Computed values

DFT-r2SCAN predicts that the neutral Mg vacancy (VMg) in monoclinic MgBaSiS4 [P21/m] (vs. pure elements, 28 atoms/cell) has a formation enthalpy of 3.98 eV. rev-vdW-DF2 predicts that the neutral Ca vacancy (VCa) in rhombohedral Pt3RhCa2 [R-3m] (vs. pure elements, 24 atoms/cell) (remark: doubtful: it includes the strain energy of another functional's geometry) has a formation enthalpy of 3.02 eV.